Calculated properties

Formula & Space group & Method & Result \\
\hline
BaMg₆Al₃ & P2₁/c, #14 & DFT-r2SCAN & 5d-projected local density of states at the Fermi level per eV per barium atom 0.80; 3p-projected local density of states at the Fermi level per eV per aluminum atom 0.49 \\
FrSn₅Cl₁₁ & C2/m, #12 & r2SCAN+rVV10 & cell volume per atom 29.9 Å3/atom \\
C₁₀H₁₃NO₃ & P1̄, #2 & r2SCAN+rVV10 & average QTAIM charge of C 0.07 e; average QTAIM charge of H 0.25 e; average QTAIM charge of O -1.08 e; average QTAIM charge of N -0.74 e \\
Cs₃Ba₂CeO₆ & C2/m, #12 & DFT-r2SCAN & cell volume per atom 22.2 Å3/atom \\